ordered Ge₀.₃Si₀.₇ in No. 8
functional: LDA
remark: doubtful: the k-points may have missed a band edge, or a crossing of bands
calculated max. energy gap near EF: 0.447 eV
calculated energy of the lowest unoccupied state relative to the highest occupied state: 0.447 eV
experiment: Ge0.3Si0.7 (alloy, amorphous): optical gap = 1.5 eV (film, hydrogenated (a-SiGe:H), Tauc plot)

WSSe in R3m, sheet, 2 layers
functional: PBE+D3(BJ)
average nearest-neighbour interatomic distance: 2.454 Å
z_max − z_min of the atomic positions: 9.474 Å
mean layer spacing: 6.212 Å

AsBeGeP in No. 160, (112̄0)-oriented surface, 9.4 Å thick film
functional: LDA
WF: 5.1 eV

BInP₂ in No. 160
functional: PBEsol
mean atomic volume: 18 Å3/atom